Computed values

At the vdW-DF-cx level, InGa<sub>4</sub>P<sub>5</sub> [I-4m2] shows a calculated band gap of 1.3 eV.
At the LDA+U level, EuNi<sub>2</sub>Si<sub>2</sub> [I4/mmm] shows a volume of 15 Å³ per atom.
At the hybrid DFT (HSE06) level, TlAlMo2O8 [P-3m1] (on the lattice of CsAlMo2O8) shows a calculated band gap of 5.5 eV.
At the DFT (r2SCAN) level, Zr<sub>4</sub>N [Pm-3m] shows a volume of 19 Å³ per atom.